Computed values

HfZr<sub>2</sub>Ag (P4/mmm, #123) by PET-OMat-S (machine-learned potential) -> volume per atom 21.5 A^3/atom
ScTiRh (P4/nmm, #129) by PBEsol -> N(E) within ~0.2 eV of E<sub>F</sub> 0.946 states/eV per atom, Voigt–Reuss–Hill shear modulus 51.24 GPa, polycrystalline Young's modulus (Hill) 132.9 GPa, stiffness matrix element C11 220.7 GPa, stiffness matrix element C12 53.10 GPa, stiffness matrix element C13 70.88 GPa
Ag<sub>5</sub>Si (P-62m, #189) by SevenNet-l3i5 (machine-learned potential) -> Voigt–Reuss–Hill shear modulus 8.64 GPa, polycrystalline Young's modulus (Hill) 25.14 GPa, stiffness matrix element C11 109.4 GPa, stiffness matrix element C12 86.56 GPa, stiffness matrix element C13 78.35 GPa, stiffness matrix element C33 121.0 GPa
SrCa<sub>2</sub>NAs (P4/mmm, #123) by PET-OMAD-S+D3(BJ) (machine-learned potential) -> min. optical phonon freq. at Γ (imag. as negative) 60.62 cm⁻¹